DFT results

diamond (C), boron on a lattice site adjacent to silicon on a lattice site, global-minimum configuration found for each charge state / HSE06 hybrid DFT / change in formation energy at a hydrostatic volume change of -1.5% (charge 0): 456 meV / change in formation energy at a hydrostatic volume change of +1.5% (charge 0): -447 meV / change in formation energy at -2% biaxial strain in the (001) plane in the most favourable orientation (charge 0): 1044 meV / change in formation energy at +2% biaxial strain in the (001) plane in the most favourable orientation (charge 0): -1068 meV / change in formation energy at -1% strain under uniaxial stress along [110] in the most favourable orientation (charge 0): 218 meV / change in formation energy at +1% strain under uniaxial stress along [110] in the most favourable orientation (charge 0): -297 meV
alpha-Al2O3 (R-3c), N on O's site next to a vacancy of O, in its lowest form at each charge / HSE06 hybrid DFT (remark: the supercell may bias an open shell's anisotropy; not checked against measurements) / change in formation energy at a hydrostatic volume change of -1.5% (charge 0): 60 meV / change in formation energy at a hydrostatic volume change of +1.5% (charge 0): -66 meV / change in formation energy at -2% biaxial strain in the (001) plane (charge 0): 93 meV / change in formation energy at +2% biaxial strain in the (001) plane (charge 0): -149 meV / change in formation energy at -1% strain under uniaxial stress along [100] in the most favourable orientation (charge 0): -7 meV / change in formation energy at +1% strain under uniaxial stress along [100] in the most favourable orientation (charge 0): -42 meV
Ga1 P1, zinc substituting for gallium, global-minimum configuration found for each charge state / HSE06 hybrid DFT (remark: not checked against measurements) / change in formation energy at a hydrostatic volume change of -1.5% (charge -1, Fermi level at the valence band top): -4 meV / change in formation energy at a hydrostatic volume change of +1.5% (charge -1, Fermi level at the valence band top): 2 meV / change in formation energy at -2% biaxial strain in the (001) plane (charge -1, Fermi level at the valence band top): -91 meV / change in formation energy at +2% biaxial strain in the (001) plane (charge -1, Fermi level at the valence band top): -137 meV / change in formation energy at -1% strain under uniaxial stress along [110] (charge -1, Fermi level at the valence band top): -62 meV / change in formation energy at +1% strain under uniaxial stress along [110] (charge -1, Fermi level at the valence band top): -33 meV
HfO2 (Pca21), interstitial O, in its lowest form at each charge / HSE06 hybrid DFT (remark: not checked against measurements) / change in formation energy at a hydrostatic volume change of -1.5% (charge -2, Fermi level at the valence band top): 158 meV / change in formation energy at a hydrostatic volume change of +1.5% (charge -2, Fermi level at the valence band top): -159 meV / change in formation energy at -2% biaxial strain in the (001) plane (charge -2, Fermi level at the valence band top): -67 meV / change in formation energy at +2% biaxial strain in the (001) plane (charge -2, Fermi level at the valence band top): -113 meV / change in formation energy at -1% strain under uniaxial stress along [100] (charge -2, Fermi level at the valence band top): -34 meV / change in formation energy at +1% strain under uniaxial stress along [100] (charge -2, Fermi level at the valence band top): 17 meV